Calculated properties

Q: What does LAK give for FePS3 in C2/m, No. 12 (remark: in its own antiferromagnetic order)?
A: The magnetic moment is 0.00 μB per atom.

Task: estimate the RPBE result for Ti2AlC MAX phase in P63/mmc.
Answer: magnetic moment 0.00 μB per atom

Task: estimate the optB86b-vdW result for MAX-phase V2GeC.
Answer: magnetic moment 0.00 μB per atom

Q: What does RPBE give for Ga3Ce3Ge2O10S3 in P-62c, No. 190?
A: The magnetic moment is 0.10 μB per atom.

Q: What does optB86b-vdW give for MnCsBr3 in P6_3/mmc, No. 194 (remark: in its own antiferromagnetic order)?
A: The magnetic moment is 0.00 μB per atom.

Q: What does LAK give for rhombohedral BiFeO3 in R3c (remark: in its own antiferromagnetic order)?
A: The magnetic moment is 0.00 μB per atom.
When BiFeO3 (perovskite) is measured, the saturation moment per atom is 0.01 μB (in a saturating field, 5 K, weak ferromagnetism of canted antiferromagnet, epitaxial film, SQUID magnetometry).

Task: estimate the optB86b-vdW result for Heusler AlTiCo2 in Fm-3m, No. 225.
Answer: magnetic moment 0.25 μB per atom
Measurements on it find a saturation moment per atom of 0.175 μB (L2_1).

Task: estimate the rev-vdW-DF2 result for AlB2-type UB2.
Answer: magnetic moment 0.00 μB per atom